Computed values

crystal & symmetry & case & functional & remark & result & expt. \\
\hline
Cu6SbAsS8 & Pm & - & rSCAN & - & computed electronic band gap 0.0 eV & - \\
Pt$_2$CuAl & P4/mmm, #123 & -1.5% axial strain in the [110] direction & PBE & - & mean atomic volume 14 Å³/atom & - \\
TiPBr & P3m1, #156 & (0001) plane strained biaxially by -0.5% & GW (G0W0@PBE) & - & computed electronic band gap 1.6 eV & - \\
Co$_2$Pt$_3$PdSi$_3$ & Amm2, #38 & +2.25% axial strain in the [100] direction & PBEsol & - & average DOS within approximately ±0.2 eV of the Fermi level 0.701 states/eV per atom; spin polarisation in the vicinity of the Fermi level -69.32 %; largest local spin magnetic moment μ$_{spin}$ 1.047 μB & - \\
t-ZrO$_2$ & - & biaxially strained by -4.5% in the (100) plane, cell otherwise fixed & PBE & - & static dielectric constant ε$_0$ 33 & unstrained ZrO2 (tetragonal, P42/nmc): static permittivity = 26 (ceramic, 298 K, at 100 kHz) \\
W$_3$O & P$\bar{3}$1c, #163 & - & PBEsol & - & volumetric mass density 17.58 g/cc; ⟨d$_{NN}$⟩ 2.186 angstrom; a-axis lattice constant 5.113 angstrom; length of lattice vector c 9.471 angstrom; ⟨d$_{NN}$⟩ (W site, 2-fold coordination) 2.200 angstrom & W3O (β-W, Pm-3n): density = 14.4 g/cm³ (theoretical (fully dense) density) \\
MgPt$_3$O$_6$ & Cmmm, #65 & - & vdW-DF & - & mean atomic volume 12 Å³/atom & - \\
CrSbS$_3$ & - & two-dimensional crystal, under an in-plane biaxial strain of -1.2% & WC & doubtful & WF 5.1 eV & - \\
W$_4$S$_3$Se$_5$ & P3m1, #156 & ordered, space group P3m1, 15% unlike pairs & PET-OMAD-S+D3(BJ) (machine-learned potential) & - & energy relative to the P3m1 ordering with 30% unlike pairs 2.727 meV/atom & - \\
Sr4AuInN2 & Amm2 & - & SevenNet-l3i5 (machine-learned potential) & without LO-TO splitting & highest Γ-point phonon frequency 342 cm⁻¹ & - \\
MgS & P6$_3$mc, #186 & -1.5% axial strain in the [1$\bar{1}$00] direction & PBE & - & electron effective mass 0.26 m0 & - \\
Ag$_2$InSb & P4/mmm, #123 & - & PBEsol & - & computed electronic band gap 0.0 eV & - \\
MoReS$_4$ & Cm, #8 & - & r2SCAN+rVV10 & - & average DOS within approximately ±0.2 eV of the Fermi level 0.466 states/eV per atom & - \\
Ta$_3$VC$_2$ & P6$_3$/mmc, #194 & - & AM05 & doubtful & formation energy from the elements -0.4 eV atom⁻¹ & - \\
TiNiAl & Amm2, #38 & +1% axial strain in the [010] direction & LDA & - & magnetization M 0.1 μB/atom & - \\
B2 LuAu & Pm-3m & - & SCAN & - & computed electronic band gap 0.0 eV & band gap = 0 eV (CsCl type, a metal, no gap) \\